[r²SCAN+rVV10] BiNa2CsF6 (#146): electron effective mass = 0.83 mₑ
[r2SCAN meta-GGA] Cd2Ge2P3As (C2): electron effective mass = 0.08 mₑ
[AM05] Al2InSbAs2 (#156): electron effective mass = 0.05 mₑ
[SCAN+rVV10] MnVRb2F6 (#225): electron effective mass = 0.49 mₑ
[r2SCAN meta-GGA] TiMgBaSe4 (#125): electron effective mass = 1.68 mₑ
[TASK] ZrSnCl6 (#148): electron effective mass = 0.73 mₑ
[SCAN] AlInHgTe4 (#82): electron effective mass = 0.11 mₑ
[GLLB-SC] Ca2SrP2 (#164): electron effective mass = 0.80 mₑ
[DFT-LDA] SnMg2GeN4 (#82): electron effective mass = 0.21 mₑ
[r2SCAN meta-GGA] BaSrCa2As2O (I4mm): electron effective mass = 0.26 mₑ
[DFT (PBEsol)] K2TeO3 (Cc): electron effective mass = 1.45 mₑ
[HSE06 hybrid DFT] Hg3MgSeTe3 (#160) (remark: doubtful: the gap is so narrow that the bands may be inverted): electron effective mass = 0.03 mₑ
[r2SCAN meta-GGA] Al3As2Sb (#156): electron effective mass = 0.33 mₑ
[GLLB-SC] PbCa2SrTeSe3 (#6): electron effective mass = 0.35 mₑ
[r2SCAN meta-GGA] InB4N5 (#119) (remark: doubtful): electron effective mass = 2.16 mₑ
[mBJ] ZnMg4Se5 (#119): electron effective mass = 0.26 mₑ
[DFT (PBEsol)] Ga2BaTe4 (#125) (remark: doubtful: the gap is so narrow that the bands may be inverted): electron effective mass = 0.20 mₑ
[vdW-DF-cx] CdTlFBr2 (#11): electron effective mass = 0.53 mₑ
[rev-vdW-DF2] Ge4SnTe5 (R-3m) (remark: doubtful): electron effective mass = 0.06 mₑ
[r²SCAN+D3(BJ)] Al2PBi (I-42d) (remark: doubtful): electron effective mass = 0.32 mₑ
[r²SCAN+D4] K4CsCl5 (#71): electron effective mass = 0.45 mₑ
[r²SCAN+D3(BJ)] AlAsSiS (#156): electron effective mass = 0.52 mₑ
[DFT (PBEsol)] Zr2HfSiO8 (#121): electron effective mass = 1.42 mₑ
[AM05] Ag2RbKCs2P2 (#6): electron effective mass = 0.39 mₑ
[r²SCAN+D3(BJ)] Hf2SnS2Se4 (P3m1): electron effective mass = 0.46 mₑ
[r²SCAN+D3(BJ)] In2Sb2S3Se3 (R3m): electron effective mass = 0.27 mₑ
[r2SCAN meta-GGA] Co4NbTa3Ge4 (#215): electron effective mass = 1.55 mₑ
[r2SCAN meta-GGA] BiAgBaSe3 (#11): electron effective mass = 0.31 mₑ
[HLE17] Cs2Li2SeTe (P4mm): electron effective mass = 0.58 mₑ
[AM05] ScAuO2 (P63/mmc): electron effective mass = 0.59 mₑ
[BEEF-vdW] CdZn2S2Te (Imm2): electron effective mass = 0.10 mₑ
[DFT (PBEsol)] ZnMnIn2F6 (#225): electron effective mass = 0.42 mₑ